DFT results

Formula  Theory  Remark  Energy barrier measured from the isolated adsorbed reactants [eV]
the reaction MoCl5* + Al* → MoCl4* + AlCl* on Mo(321)  rev-vdW-DF2  this method missed its lab check; the barrier may be far too high, as the path may not begin at the reactant's lowest pose  0.84